Calculated properties

Compound	Space group	Theory	Remark	Result
F₇PrPt	P2₁/c	DFT (r2SCAN)	4f levels left out	E_above_hull 0.0 meV atom⁻¹; volumetric mass density 5.63 g/cc; spin-orbit-corrected formation energy per atom -2.829 eV atom⁻¹
C8H10K4O13	C2	r2SCAN+SOC	-	spin splitting of the valence band 0.00 meV; conduction-band spin splitting 0.00 meV
AlAuSc₂	Amm2	DFT (r2SCAN)	-	unscreened plasma frequency 3.54 eV; rms Fermi velocity ⟨v_F²⟩^(1/2) 4.05 ×10⁵ m/s; λ × ρ0 16.8 ×10⁻¹⁶ Ω m²; minimum unscreened plasma frequency 2.59 eV; ωp,max 4.68 eV; electrical resistivity times electron mean free path (ρ·λ) for transport along the best axis 10.8 ×10⁻¹⁶ Ω m²
Bi₂MgSr	P4/nmm	r2SCAN+rVV10	-	λ_dip (reflectance) 700 nm; R_min at the reflectivity dip 20 %
ClFRa	P4/nmm	r2SCAN+rVV10 shifted to the HSE06 gap	-	photon energy hν at the 1 per micron onset of direct absorption 7.21 eV; calculated optical absorption onset relative to Eg 0.24 eV; photon energy hν at the 10 per micron onset of direct absorption 7.79 eV; optical absorption coefficient for vertical transitions at a wavelength of 589 nm 0.00 per μm; η_max of an ideal 0.5 μm thick solar cell (direct transitions only) 0.0 %
BrCaO₂Pu	P2₁/m	r2SCAN shifted to the HSE06 gap	-	refractive index for 589 nm light polarised at an angle of 44° to the a-axis 1.93; n at 589 nm along the indicatrix axis 30° from the crystallographic c axis 2.01; refractive index for 589 nm light polarised parallel to the b-axis 2.12
Cu₂GaZn₂	C2/m	DFT (r2SCAN)	-	enthalpy of formation 0.0 eV atom⁻¹
Cl₆Cs₂Cu₂Tl	C2/m	r2SCAN+U+rVV10	-	volume-normalized absorption cross section of a small nanosphere in water (400–700 nm) 4.3 μm²/μm³; volume-normalized absorption cross section of a small nanosphere in water (700–1350 nm) 9.8 μm²/μm³
Cu₂RuSc₈	C2/m	DFT (r2SCAN)	-	magnitude of e²qQ/h at the Cu site 20.3 MHz; max. NQR freq. (Cu) 10.3 MHz
As₂LaP₃	P2₁/m	hybrid DFT (HSE06)	-	calculated smallest direct gap 0.78 eV; calculated band gap including spin-orbit coupling 0.09 eV; calculated minimum direct band gap with spin-orbit coupling 0.78 eV
LiN₇P₄	C2/c	DFT (r2SCAN)	-	me* (5° from a*) 0.51 m_e; electron effective mass along b 0.77 m_e; effective mass of electrons at an angle of 5° to the crystallographic c axis 1.4 m_e
V2Cl3F	C2/m	r2SCAN+U+rVV10	-	effective hole mass parallel to b 3.3 m_e